PtLaI in P213; r2SCAN; bulk elastic modulus: 39 GPa